Computed values

Crystal  System  Method  Result
insertion MoOCl4(g) + SiHCl(g) → MoO(SiHCl2)Cl3(g)  -  ωB97X-D3(BJ)  R_Mo–Cl (reacting bond in reactant 1) 2.27 Å; BO_Mayer(Mo–Cl) of the reacting bond in reactant 1 1.09; q_Hirshfeld(Mo) in the first reactant 0.82 e
reactant complex (RC) for the abstraction MoO2Cl2(g) + GeH3(g) → MoO2Cl(g) + GeH3Cl(g)  doublet state  ωB97X-D3(BJ)  Mo–Cl distance (bond broken in the reaction) 2.31 Å; Mayer bond order (MBO) of the Mo–Cl bond cleaved during the reaction 0.94; Ge–Cl distance (bond formed in the reaction) 3.00 Å; Ge-Cl MBO (bond formed on reaction) 0.09